When neutral Si on the Rh site (12-fold site) in cerium rhodium silicide Ce4Rh12Si (Im-3m, cubic) (simulation box of 34 atoms) is calculated with MVS, the electronic density of states near the Fermi level (within about 0.4 eV) is 0.816 states/eV per atom.

We ran r2SCAN meta-GGA on the (110) facet of intermetallic Y2Ni3 (Cmce, orthorhombic) (4.4 Å thick) and found that its mean distance to the closest neighbouring atom is 2.448 Å, its separation of the film's two opposite outermost atomic planes is 3.667 Å and its shortest interatomic contact is 2.284 Å.

When ordered K0.5Rb1.5Al2As2O (P1, triclinic) is calculated with CAM-B3LYP, the calculated band gap is 5.2 eV.

When neutral Cu on the Ti site (14-fold site) in ordered TiNiCuIn0.5Al0.5 (P-4m2, tetragonal) (relative to the pure elements, supercell of 32 atoms) is calculated with HSE06 hybrid DFT (remark: doubtful: it includes the strain energy of another functional's geometry), the energy of formation is 1.1 eV.

Experimentally, MgCN2 (R-3m) has a formation enthalpy of -60.3 kcal/mol (298 K). When MgCN2 (R-3m, rhombohedral) is calculated with DFT-LDA (remark: doubtful: it includes the strain energy of another functional's geometry), the formation energy per atom is -0.8 eV per atom.

We ran GGA-PBEsol on CsLiCdTe2 (I-4m2) and found that its harmonic mean of the directional hole effective masses is 0.412 m0, its Hill shear modulus is 12.42 GPa, its E_VRH is 30.96 GPa, its C11 is 45.39 GPa and its C12 is 7.97 GPa.

We ran r2SCAN meta-GGA on the (100) facet of molybdenum antimonide Mo2Sb3 (C2/m, monoclinic) (5.9 Å thick) and found that its surface energy per unit area is 0.6 J m-2.

We ran HSE06 hybrid DFT on a (100) surface slab of hafnium zirconium cobalt arsenide HfZrCoAs (film thickness ~10 Å, plane indexed on the ordered lattice, Sb replacing the outermost As atoms) and found that its electronic density of states near the Fermi level (within about 0.2 eV) is 0.539 states/eV per atom.

We ran r²SCAN+rVV10 on a Ge dopant on a Si site (4-fold site) in strontium magnesium gold silicide Sr2MgAu4Si3 (P-4m2, tetragonal) (1-in-12 replacement) and found that its ΔE_sub is -0.2 eV.

We ran HSE06 hybrid DFT on intermetallic Mg5In6Al (Immm, orthorhombic) and found that its calculated band gap is 0.0 eV.

When a neutral Rb vacancy in RbFeSe2 (C2/c) (32-atom cell) is calculated with HLE16 (remark: doubtful: the moment doesn't fit the electron count, so bands are partly filled on this k-mesh), the net spin magnetic moment per cell is 0.557 Bohr magnetons and the maximum site-projected spin moment is 3.422 Bohr magnetons.

We ran GGA-PBEsol on neutral interstitial O in intermetallic Ir8Pt (I4/mmm, tetragonal) (Ir-rich environment, 27 atoms per supercell) and found that its energy of formation is 2.9 eV.

We ran HSE06 hybrid DFT on a P dopant on a B site (site 2 of 2) in cobalt nickel boride Co5NiB2 (Pmn21, orthorhombic) (1-in-8 replacement) (remark: doubtful: it includes the strain energy of another functional's geometry) and found that its ΔE_sub is -0.4 eV.

When the (100) surface of BeP2 (P21/c) (7.9 Å film) is calculated with r²SCAN+D3(BJ)-ATM, the electron affinity is 3.9 eV.

When neutral Ag on the Sc site in intermetallic Mg2Sc2Ag3Zn (P-4m2, tetragonal) (relative to the pure elements, supercell of 32 atoms) is calculated with GGA-PBEsol, the energy of formation is 1.2 eV.

We ran HSE12s on AuInTe4 (P-1) (remark: doubtful) and found that its calculated band gap is 0.0 eV.

When Al substituting for In (next to 4 As) in In2Ga5P2As5 (P1) (1 in 4) is calculated with HSE06 hybrid DFT, the calculated largest gap near E_F is 1.539 eV and the calculated energy separation between the highest filled and lowest empty states is 1.539 eV.

When the (100) facet of rubidium sodium manganese fluoride Rb2NaMnF6 (I4/mmm, tetragonal) (11.7 Å thick) is calculated with LDA+U, the net spin moment is 0.4 μB per atom.

When the (100) facet of intermetallic CoGa2 (I4/mmm, tetragonal) (7.9 Å thick) is calculated with GGA-PBEsol, the surface energy per unit area is 1.5 J m-2.

We ran r2SCAN meta-GGA on the (001) facet of rhodium zinc boride Rh6Zn5B (Immm, orthorhombic) (18.4 Å thick) and found that its surface energy per unit area is 1.7 J m-2.

When the (110) facet of intermetallic La2IrPd (P4/mmm, tetragonal) (7.6 Å thick) is calculated with HSE06 hybrid DFT, the E_vac − E_F is 3.0 eV.

When Mg substituting for Ag (next to 12 Ag) in Ag3Cu4 (R-3m) (16.7% Mg) is calculated with GGA-PBEsol, the electronic density of states near the Fermi level (within about 0.4 eV) is 0.292 states/eV per atom.

When a freestanding sheet of 1T-Ta2CS2 (1 ML) is calculated with HSE12, the calculated band gap is 0.0 eV.

We ran r2SCAN meta-GGA on the (10-10) facet of iridium boride Ir2B3 (P63/mmc, hexagonal) (8.0 Å thick) and found that its surface energy per unit area is 1.8 J m-2.